DFT results

With HSE06, we obtain for phosphorus on the indium site near the Al₂O₃/InP(001) interface (In-terminated InP) (0.9 Å into the InP from interface 1, the upper cation-terminated (001) face of InP against Al2O3, at a site bonded to 2 O + 2 P, Fermi level at the VBM of InP, against black P and tetragonal In) (remark: one site in one model; includes a wider rearrangement of the stack; not converged with the cell's size; a hybrid's energy for a metal is a doubtful reference; not checked against measurements) a formation energy of the defect with charge q = -1 of 2.25 eV.